Calculated properties

We ran PET-OMAD-S (machine-learned potential) on Pb substituting for Sb in Ag5SbS4 (Cmc21) (1 in 4) and found that its substitution energy is -0.08 eV. When the Br_Cl defect in SmBi2O4Cl (P4/mmm) (on 1 of 4 sublattice sites) is calculated with GGA-PBEsol, the substitution energy is 0.23 eV. When the Zn_Pt defect (5-fold site) in Sr3Pt4Ga7 (P-1) (on 1 of 8 sublattice sites) is calculated with HSE06, the substitution energy is 1.85 eV. When Pt substituting for Sb (site 3 of 3) in SbTe (P-3m1) (1 in 18) is calculated with r²SCAN (remark: doubtful: it includes the strain energy of another functional's geometry), the substitution energy is 0.53 eV. We ran HSE06 on the Pd_Ir defect in Ti2Ir2Au (P4/mbm) (on 1 of 12 sublattice sites) (remark: doubtful: it includes the strain energy of another functional's geometry) and found that its substitution energy is 0.32 eV. When the Ni_Al defect in NiAs-type AlAs (P63/mmc) (on 1 of 18 sublattice sites) is calculated with MACE-MPA-0 (machine-learned potential), the substitution energy is 0.61 eV. When the Te_As defect in InAsS (P21/m) (on 1 of 8 sublattice sites) is calculated with GGA-PBEsol, the substitution energy is 0.13 eV. When the Ag_Li defect in LiMnO2 (Fddd) (on 1 of 8 sublattice sites) is calculated with r²SCAN+rVV10, the substitution energy is 4.79 eV. When the B_Si defect in monoclinic Cu2SiS3 (on 1 of 6 sublattice sites) is calculated with GGA-PBEsol, the substitution energy is 0.75 eV. When Hf substituting for Ni in Ni2B (I4/mcm) (1 in 16) is calculated with r²SCAN+rVV10, the substitution energy is -0.01 eV. When Hf substituting for Ti in Ti2WNi (Fm-3m) (1 in 16) is calculated with SOGGA (remark: doubtful: it includes the strain energy of another functional's geometry), the substitution energy is 0.31 eV. We ran r²SCAN on the Pb_Sn defect (3-fold site) in Y3Co2Sn3 (P-1) (on 1 of 12 sublattice sites) and found that its substitution energy is 0.67 eV. When As substituting for Pb (5-fold site) in Cs3NaPb4 (P21/m) (1 in 16) is calculated with GGA-PBEsol (remark: doubtful), the substitution energy is 0.02 eV. When the Sn_Pd defect in delta-Pd2Al3 (P-3m1) (on 1 of 18 sublattice sites) is calculated with mBEEF (remark: doubtful: it includes the strain energy of another functional's geometry), the substitution energy is 3.29 eV. When the O_N defect in CaCo2Si2N (I4/mmm) (on 1 of 5 sublattice sites) is calculated with r²SCAN, the substitution energy is -2.19 eV. We ran TM on the In_Si defect in Zr2Si (I4/mcm) (on 1 of 8 sublattice sites) (remark: doubtful: it includes the strain energy of another functional's geometry) and found that its substitution energy is 2.36 eV. When the Ga_Si defect in Mg2SiO4 (P-3m1) (on 1 of 6 sublattice sites) is calculated with r²SCAN, the substitution energy is 5.91 eV. We ran PET-OMAD-S (machine-learned potential) on Au substituting for Hg in Cu2HgGeSe2Te2 (C2) (1 in 4) and found that its substitution energy is 0.44 eV. When the In_Ta defect in TaPd2 (Immm) (on 1 of 9 sublattice sites) is calculated with r²SCAN+SOC (remark: doubtful: it includes the strain energy of another functional's geometry), the substitution energy is 0.35 eV. We ran r²SCAN on the Au_Li defect in trigonal LiNbO3 (on 1 of 8 sublattice sites) and found that its substitution energy is 5.74 eV. When K substituting for Y in YB6 (Pm-3m) (1 in 4) is calculated with SevenNet-l3i5 (machine-learned potential), the substitution energy is 1.66 eV. When the Bi_Se defect (site 4 of 4) in ordered PtS0.25SeTe0.75 (P1) (on 1 of 8 sublattice sites) is calculated with PET-MAD-S 1.6 (machine-learned potential) (remark: doubtful: it includes the strain energy of another functional's geometry), the substitution energy is 0.23 eV. When the Sc_Zr defect in Tl2PbZrSe4 (C2/c) (on 1 of 4 sublattice sites) is calculated with r²SCAN, the substitution energy is 0.15 eV. We ran AM05 on the Sb_Mo defect in tetragonal BaMoO4 (on 1 of 8 sublattice sites) (remark: doubtful: it includes the strain energy of another functional's geometry) and found that its substitution energy is 5.94 eV.